Calculated properties

Q: What does PET-OMat-S (machine-learned potential) give for KMg3ZnBi3 in R3m?
A: The E_form is -0.2 eV atom⁻¹.

Task: estimate the HSE06 hybrid DFT result for the neutral V_{Sr} defect (9-fold site) in Sr6AuN in C2/m (32 atoms/cell).
Answer: near-Fermi-level density of states (DOS, window half-width ≈ 0.4 eV) 0.630 states/eV per atom

Task: estimate the SevenNet-l3i5 (machine-learned potential) result for Sc3Zn2Ga in P4/mmm.
Answer: C44 34.37 GPa, Poisson's ratio from the Hill-averaged bulk and shear moduli 0.351, longitudinal sound speed in the polycrystalline material 4.576 km/s, polycrystalline transverse sound velocity 2.190 km/s and elastic Debye temperature θD 275.9 K

Q: What does HSE06 hybrid DFT give for Fe5NiIr5Ga in P1 (remark: not the ground state; doubtful: it includes the strain energy of another functional's geometry)?
A: The E_form is -0.2 eV atom⁻¹.

Q: What does GGA-PBEsol give for Ru2ZnAl3 in P4/mmm?
A: The near-Fermi-level density of states (DOS, window half-width ≈ 0.4 eV) is 0.297 states/eV per atom.

Q: What does MACE-MPA-0 (machine-learned potential) give for Fe3Co2Ni3B4 in Cm?
A: The polycrystalline transverse sound velocity is 3.873 km/s and the elastic Debye temperature θD is 621.8 K.

Task: estimate the r2SCAN+rVV10 result for Cr substituting for Nb in Ca2Nb2O7 in Fd-3m (1 in 8).
Answer: net spin magnetic moment per cell 1 μ_B and max. atomic spin moment ms 1.356 μ_B

Q: What does HISS give for the (11-20) In2Al3P3Sb2 surface in R3m (slab thickness = 4.2 Å) (remark: doubtful: it includes the strain energy of another functional's geometry)?
A: The surface energy per unit area is 0.5 J/m^2.